{"compound": "low-density amorphous InGaZnO4 (5.53 g/cm³)", "system": "O atom (bonded to 1 In, 1 Ga and 1 Zn; to 2 In, 1 Ga and 1 Zn without the defect; 3.38 Å from the defect) at an O vacancy holding one H (charge -1; as H on metal; the missing O was bonded to 3 In and 1 Ga; nearest metals Zn at 1.4 Å, In at 1.8 Å, In at 2.3 Å, Ga at 3.0 Å and Ga at 3.5 Å)", "method": "r²SCAN", "remark": "not checked against measurements; a learned potential made the glass; metals trap two of the electrons, and in HSE06 such forms are almost never as stable as charge +1; includes a lasting rearrangement of the glass; without the cell's charged background, about 0.2 eV higher per unit of positive charge; with the core hole its sign may differ", "initial-state O 1s binding-energy shift (relative to its element's mean in the defect-free film) [eV]": 0.26, "initial-state O 1s binding-energy shift (relative to the same atom without the defect) [eV]": -0.24}